First-principles data

compound & symmetry & case & theory & remark & result \\
\hline
(110)-oriented ZnAuPdMg surface & F$\bar{4}$3m, no. 216 & 13.3 Å thick layer & DFT-HSE06 & doubtful: it includes the strain energy of another functional's geometry & γ$_{surf}$ 1.02 J/m^2 \\
(101)-oriented ThCl$_{4}$ surface & I4$_{1}$/a, no. 88 & 11.5 Å thick layer & OFR2 & - & VBM depth below vacuum 8.14 eV \\
(001)-oriented Co$_{4}$Ir surface & I4/mmm, no. 139 & 8.5 Å thick layer & PBEsol+DMFT & - & largest long-lived d-shell local moment in the paramagnetic state 1.585 μ_B; maximum instantaneous local moment of a d shell 1.856 μ_B; mass enhancement factor 5.609 \\
cubic NbBaO$_{3}$ & - & point defect Ti$_\text{Nb}$, 12.5% Ti substitution & TM & - & N(E) within ~0.4 eV of E$_{F}$ 0.274 states/eV per atom \\